an isolated pair of neutral Mg and Cd atoms, lowest electronic state found, classical scattering by the repulsive part of the potential, by centre-of-mass energy by scalar-relativistic ωB97M-V (remark: not checked against measurements) -> transport cross section at 100 eV 3.71 Å², transport cross section at 300 eV 2.22 Å², transport cross section at 1000 eV 1.09 Å², transport cross section at 3000 eV 0.517 Å²
isolated Al⁰–Br⁰ atom pair, lowest-energy electronic solution found, classical scattering integral over the repulsive part of the pair potential, energy as E_CM by scalar-relativistic r²SCAN (remark: not checked against measurements) -> transport cross section at 100 eV 3.51 Å², transport cross section at 300 eV 1.96 Å², transport cross section at 1000 eV 0.976 Å², transport cross section at 3000 eV 0.446 Å²
an isolated pair of neutral Ne and Si atoms, lowest electronic state found, classical scattering by the repulsive part of the potential, by centre-of-mass energy by scalar-relativistic Hartree-Fock (remark: not checked against measurements) -> transport cross section at 100 eV 2.20 Å², transport cross section at 300 eV 1.28 Å², transport cross section at 1000 eV 0.521 Å², transport cross section at 3000 eV 0.207 Å²
an isolated pair of neutral N and Ru atoms, lowest electronic state found, classical scattering by the repulsive part of the potential, by centre-of-mass energy by scalar-relativistic PBE0 (remark: not checked against measurements) -> transport cross section at 100 eV 2.34 Å², transport cross section at 300 eV 1.49 Å², transport cross section at 1000 eV 0.752 Å², transport cross section at 3000 eV 0.336 Å²
isolated neutral O–O diatomic system, lowest-energy electronic solution found, classical scattering integral over the repulsive part of the pair potential, energy as E_CM by scalar-relativistic LDA (remark: not checked against measurements; the basis may hold a barely bound electron too tightly) -> transport cross section at 100 eV 1.20 Å², transport cross section at 300 eV 0.690 Å², transport cross section at 1000 eV 0.293 Å², transport cross section at 3000 eV 0.100 Å²
isolated Nb⁰–Rh⁰ atom pair, lowest-energy electronic solution found, classical scattering integral over the repulsive part of the pair potential, energy as E_CM by scalar-relativistic LDA (remark: not checked against measurements) -> transport cross section at 100 eV 4.37 Å², transport cross section at 300 eV 2.97 Å², transport cross section at 1000 eV 1.76 Å², transport cross section at 3000 eV 0.939 Å²
isolated N⁰–Sr⁰ atom pair, lowest-energy electronic solution found, classical scattering integral over the repulsive part of the pair potential, energy as E_CM by scalar-relativistic MP2 (remark: not checked against measurements; less sure, as one determinant describes the pair poorly) -> transport cross section at 100 eV 2.58 Å², transport cross section at 300 eV 1.53 Å², transport cross section at 1000 eV 0.714 Å², transport cross section at 3000 eV 0.313 Å²
an isolated pair of neutral B and C atoms, lowest electronic state found, classical scattering by the repulsive part of the potential, by centre-of-mass energy by scalar-relativistic LDA (remark: not checked against measurements) -> transport cross section at 100 eV 1.03 Å², transport cross section at 300 eV 0.443 Å², transport cross section at 1000 eV 0.155 Å², transport cross section at 3000 eV 0.0467 Å²
an isolated pair of neutral Xe atoms, lowest electronic state found, classical scattering by the repulsive part of the potential, by centre-of-mass energy by scalar-relativistic MP2 (remark: the same calculation in r2SCAN missed its lab check on noble gases' repulsion below 80 eV) -> transport cross section at 100 eV 7.05 Å², transport cross section at 300 eV 4.16 Å²
isolated Br⁰–Ir⁰ atom pair, lowest-energy electronic solution found, classical scattering integral over the repulsive part of the pair potential, energy as E_CM by scalar-relativistic ωB97M-V (remark: not checked against measurements) -> transport cross section at 100 eV 4.83 Å², transport cross section at 300 eV 3.19 Å², transport cross section at 1000 eV 1.82 Å², transport cross section at 3000 eV 1.01 Å²
isolated Re⁰–Au⁰ atom pair, lowest-energy electronic solution found, classical scattering integral over the repulsive part of the pair potential, energy as E_CM by scalar-relativistic PBE0 (remark: not checked against measurements) -> transport cross section at 100 eV 5.53 Å², transport cross section at 300 eV 3.71 Å², transport cross section at 1000 eV 2.24 Å², transport cross section at 3000 eV 1.32 Å²
isolated P⁰–Tl⁰ atom pair, lowest-energy electronic solution found, classical scattering integral over the repulsive part of the pair potential, energy as E_CM by scalar-relativistic ωB97M-V (remark: not checked against measurements) -> transport cross section at 100 eV 4.21 Å², transport cross section at 300 eV 2.63 Å², transport cross section at 1000 eV 1.42 Å², transport cross section at 3000 eV 0.717 Å²
isolated Li⁰–Sb⁰ atom pair, lowest-energy electronic solution found, classical scattering integral over the repulsive part of the pair potential, energy as E_CM by scalar-relativistic Hartree-Fock (remark: not checked against measurements) -> transport cross section at 100 eV 2.27 Å², transport cross section at 300 eV 1.19 Å², transport cross section at 1000 eV 0.492 Å², transport cross section at 3000 eV 0.197 Å²
an isolated pair of neutral He and Kr atoms, lowest electronic state found, classical scattering by the repulsive part of the potential, by centre-of-mass energy by scalar-relativistic Hartree-Fock (remark: the same calculation in r2SCAN missed its lab check on noble gases' repulsion below 80 eV) -> transport cross section at 100 eV 1.65 Å², transport cross section at 300 eV 0.769 Å², transport cross section at 1000 eV 0.277 Å², transport cross section at 3000 eV 0.0969 Å²
isolated Fe⁰–Nb⁰ atom pair, lowest-energy electronic solution found, classical scattering integral over the repulsive part of the pair potential, energy as E_CM by scalar-relativistic ωB97M-V (remark: not checked against measurements) -> transport cross section at 100 eV 3.50 Å², transport cross section at 300 eV 2.31 Å², transport cross section at 1000 eV 1.35 Å², transport cross section at 3000 eV 0.707 Å²
isolated Be⁰–Rb⁰ atom pair, lowest-energy electronic solution found, classical scattering integral over the repulsive part of the pair potential, energy as E_CM by scalar-relativistic PBE0 (remark: not checked against measurements) -> transport cross section at 100 eV 2.44 Å², transport cross section at 300 eV 1.20 Å², transport cross section at 1000 eV 0.507 Å², transport cross section at 3000 eV 0.193 Å²
an isolated pair of neutral H and La atoms, lowest electronic state found, classical scattering by the repulsive part of the potential, by centre-of-mass energy by scalar-relativistic PBE0 (remark: not checked against measurements) -> transport cross section at 100 eV 1.35 Å², transport cross section at 300 eV 0.617 Å², transport cross section at 1000 eV 0.224 Å², transport cross section at 3000 eV 0.0737 Å²
isolated Na⁰–Fe⁰ atom pair, lowest-energy electronic solution found, classical scattering integral over the repulsive part of the pair potential, energy as E_CM by scalar-relativistic CCSD(T) (remark: not checked against measurements) -> transport cross section at 100 eV 2.76 Å², transport cross section at 300 eV 1.52 Å², transport cross section at 1000 eV 0.705 Å², transport cross section at 3000 eV 0.325 Å²
isolated Ne⁰–Tl⁰ atom pair, lowest-energy electronic solution found, classical scattering integral over the repulsive part of the pair potential, energy as E_CM by scalar-relativistic PBE0 (remark: not checked against measurements) -> transport cross section at 100 eV 3.76 Å², transport cross section at 300 eV 2.24 Å², transport cross section at 1000 eV 1.15 Å², transport cross section at 3000 eV 0.565 Å²
isolated Zr⁰–Pt⁰ atom pair, lowest-energy electronic solution found, classical scattering integral over the repulsive part of the pair potential, energy as E_CM by scalar-relativistic LDA (remark: not checked against measurements) -> transport cross section at 100 eV 4.86 Å², transport cross section at 300 eV 3.30 Å², transport cross section at 1000 eV 1.96 Å², transport cross section at 3000 eV 1.09 Å²
isolated B⁰–Hg⁰ atom pair, lowest-energy electronic solution found, classical scattering integral over the repulsive part of the pair potential, energy as E_CM by scalar-relativistic LDA (remark: not checked against measurements) -> transport cross section at 100 eV 2.71 Å², transport cross section at 300 eV 1.59 Å², transport cross section at 1000 eV 0.770 Å², transport cross section at 3000 eV 0.349 Å²
isolated H⁰–Fe⁰ atom pair, lowest-energy electronic solution found, classical scattering integral over the repulsive part of the pair potential, energy as E_CM by scalar-relativistic PBE0 (remark: not checked against measurements) -> transport cross section at 100 eV 0.744 Å², transport cross section at 300 eV 0.348 Å², transport cross section at 1000 eV 0.121 Å², transport cross section at 3000 eV 0.0346 Å²
an isolated pair of neutral Ti and In atoms, lowest electronic state found, classical scattering by the repulsive part of the potential, by centre-of-mass energy by scalar-relativistic MP2 (remark: not checked against measurements) -> transport cross section at 100 eV 4.46 Å², transport cross section at 300 eV 2.66 Å², transport cross section at 1000 eV 1.41 Å², transport cross section at 3000 eV 0.727 Å²
isolated Si⁰–Ir⁰ atom pair, lowest-energy electronic solution found, classical scattering integral over the repulsive part of the pair potential, energy as E_CM by scalar-relativistic LDA (remark: not checked against measurements) -> transport cross section at 100 eV 3.80 Å², transport cross section at 300 eV 2.43 Å², transport cross section at 1000 eV 1.28 Å², transport cross section at 3000 eV 0.654 Å²
isolated Cl⁰–Ti⁰ atom pair, lowest-energy electronic solution found, classical scattering integral over the repulsive part of the pair potential, energy as E_CM by scalar-relativistic PBE0 (remark: not checked against measurements) -> transport cross section at 100 eV 3.28 Å², transport cross section at 300 eV 1.93 Å², transport cross section at 1000 eV 0.915 Å², transport cross section at 3000 eV 0.406 Å²
isolated Br⁰–Ba⁰ atom pair, lowest-energy electronic solution found, classical scattering integral over the repulsive part of the pair potential, energy as E_CM by scalar-relativistic ωB97M-V (remark: not checked against measurements) -> transport cross section at 100 eV 5.74 Å², transport cross section at 300 eV 3.46 Å², transport cross section at 1000 eV 1.84 Å², transport cross section at 3000 eV 0.962 Å²
isolated Rb⁰–Os⁰ atom pair, lowest-energy electronic solution found, classical scattering integral over the repulsive part of the pair potential, energy as E_CM by scalar-relativistic ωB97M-V (remark: not checked against measurements) -> transport cross section at 100 eV 5.00 Å², transport cross section at 300 eV 3.26 Å², transport cross section at 1000 eV 1.86 Å², transport cross section at 3000 eV 1.03 Å²
isolated Si⁰–Zn⁰ atom pair, lowest-energy electronic solution found, classical scattering integral over the repulsive part of the pair potential, energy as E_CM by scalar-relativistic LDA (remark: not checked against measurements) -> transport cross section at 100 eV 2.96 Å², transport cross section at 300 eV 1.77 Å², transport cross section at 1000 eV 0.895 Å², transport cross section at 3000 eV 0.416 Å²
isolated Nb⁰–Te⁰ atom pair, lowest-energy electronic solution found, classical scattering integral over the repulsive part of the pair potential, energy as E_CM by scalar-relativistic r²SCAN (remark: not checked against measurements) -> transport cross section at 100 eV 5.60 Å², transport cross section at 300 eV 3.48 Å², transport cross section at 1000 eV 1.90 Å², transport cross section at 3000 eV 1.03 Å²
isolated Li⁰–Ta⁰ atom pair, lowest-energy electronic solution found, classical scattering integral over the repulsive part of the pair potential, energy as E_CM by scalar-relativistic LDA (remark: not checked against measurements) -> transport cross section at 100 eV 2.07 Å², transport cross section at 300 eV 1.12 Å², transport cross section at 1000 eV 0.510 Å², transport cross section at 3000 eV 0.216 Å²
isolated Mg⁰–W⁰ atom pair, lowest-energy electronic solution found, classical scattering integral over the repulsive part of the pair potential, energy as E_CM by scalar-relativistic Hartree-Fock (remark: not checked against measurements) -> transport cross section at 100 eV 3.94 Å², transport cross section at 300 eV 2.28 Å², transport cross section at 1000 eV 1.15 Å², transport cross section at 3000 eV 0.579 Å²
isolated Ru⁰–Pd⁰ atom pair, lowest-energy electronic solution found, classical scattering integral over the repulsive part of the pair potential, energy as E_CM by scalar-relativistic MP2 (remark: not checked against measurements; less sure, as one determinant describes the pair poorly) -> transport cross section at 100 eV 4.61 Å², transport cross section at 300 eV 3.06 Å², transport cross section at 1000 eV 1.81 Å², transport cross section at 3000 eV 0.994 Å²